Simulation summary

We ran r2SCAN+rVV10 on perovskite-phase SrTiO₃ with Hf occupying 5 of the Ti sites in 8 formula units (SQS, no configurational averaging, zero stress, space group: P1) (remark: not checked against measurements) and found that its mean bond length of Sr is 2.720 Å, its shortest bond of Sr is 2.482 Å, its effective coordination number of Sr is 9.5, its largest displacement of Sr from its ideal site is 0.16 Å, its mean bond length of Ti is 1.954 Å and its shortest bond of Ti is 1.865 Å.
When perovskite SrTiO3 with 4 Y for Sr and 4 Al for Ti in 8 formula units (one quasi-random cell, stress-free, space group P1) is calculated with r2SCAN+rVV10 (remark: not checked against measurements), the mean bond length of Sr is 2.624 Å, the shortest bond of Sr is 2.419 Å, the effective coordination number of Sr is 9.7, the largest displacement of Sr from its ideal site is 0.15 Å, the mean bond length of Y is 2.440 Å and the shortest bond of Y is 2.316 Å.
When perovskite-phase SrTiO₃ with Sn occupying 1 of the Ti sites in 8 formula units (stress-free, space group R3) is calculated with r2SCAN+rVV10 (remark: not checked against measurements), the mean bond length of Sr is 2.733 Å, the shortest bond of Sr is 2.564 Å, the effective coordination number of Sr is 11.1, the largest displacement of Sr from its ideal site is 0.08 Å, the mean bond length of Ti is 1.950 Å and the shortest bond of Ti is 1.897 Å.
We ran r2SCAN+rVV10 on a coherent, periodic (110) multilayer of perovskite-phase SrTiO₃ and LaScO₃ (m = 1 and n = 1 cation layers, stress σ = 0, P21) (remark: not checked against measurements) and found that its mean bond length of Sr is 2.675 Å, its shortest bond of Sr is 2.500 Å, its effective coordination number of Sr is 8.6, its largest displacement of Sr from its ideal site is 0.13 Å, its mean bond length of La is 2.584 Å and its shortest bond of La is 2.365 Å.